Calculations on KInO₂ (space group No. 166) (gap: HSE06, wavelength: 589, thickness: 500) with an independent-particle absorption spectrum (r²SCAN, shifted to HSE06's gap) yield a computed absorption onset relative to the band gap of 0.39 eV, a refractive index at a wavelength of 589 nm of 1.90 and a birefringence Δn at 589 nm of 0.081.
With r2SCAN, we obtain for Y₄Ag (space group No. 87) an elongation of the equilibrium crystal habit of 1.01, an ECS flatness of 1, a Wulff area ratio A_{hkl}/A_total for the dominant form of 53 %, a Wulff-averaged surface energy of 0.97 J/m2, an energy of formation of a 5 nm nanocrystal of 0.144 eV per atom and a particle sphericity from the Wulff construction of 0.94.
Calculations on Ca₄MnO₅ (space group No. 166) with r²SCAN+U yield a formation energy per atom of -3.0 eV per atom.
Calculations on the (10-3) surface of Sr6Nb2O11 (space group P1) with r2SCAN yield a surface energy of 1.0 J/m2.
With r²SCAN+U, we obtain for MoP₂O₇ (space group No. 205) a theoretical density of 3.16 g/cm³.
With HSE06, we obtain for TbPdGe (space group No. 62) (remark: 4f levels left out) a computed band-gap energy of 0.0 eV.
In the lab, CdGeP2 (I-42d) shows a band gap of 1.8 eV (0 K). Calculations on CdGeP₂ chalcopyrite with HSE06 yield a computed band-gap energy of 1.7 eV.
Calculations on Ba₃ZrNb₂O₉ (space group No. 194) with HSE06 yield a magnetization M of 0.0 μB per atom.